| Crystal | Symmetry | System | Method | Remark | E_vac − EF [eV] |
|---|---|---|---|---|---|
| CoOsF6(11-20) | R-3 | film thickness 13.0 Å | vdW-DF2 | doubtful | 6.9 |
| HfAg(0 0 1) | P4/nmm | film thickness 19.6 Å | rev-vdW-DF2 | - | 4.3 |
| NbMoS4 | Pmmn | sheet, 1 layer | r2SCAN+D3(BJ) | - | 6.2 |
| Ti2Pt2In | - | slab cut parallel to the (100) plane, about 7 Å thick, orientation given in the ordered crystal's axes, with gold in place of the outermost platinum | HSE06 | - | 4.5 |
| Y4ZnAl3(1 1 0) | P4/mmm | film thickness 12.4 Å | PBEsol | - | 3.6 |
| Sc5Ag4Zn | P4/mmm | (110) surface, 4.8 Å film | HSE06 | - | 3.7 |
| TaNi2Te3 | - | two-dimensional structure | HSE12 | - | 4.9 |
| ZrCoGe(1 0 0) | P4/nmm | film thickness 13.3 Å | LDA | - | 4.1 |
| PtAg(0 1 0) | Pmmn | film thickness 4.7 Å | HSE06 | - | 5.3 |
| NiAl2(1 0 0) | Immm | film thickness 6.2 Å | HSE06 | doubtful: the k-mesh, or the interpolation on it, may be too coarse | 4.6 |
| LaBiTe | Pnma | (100) surface, 8.0 Å film | MS1 | - | 4.5 |
| SrNi4P2 | - | (001) film, about 9 Å thick (on the ordered crystal's own axes), with Ba for the outermost Sr | LDA | - | 3.0 |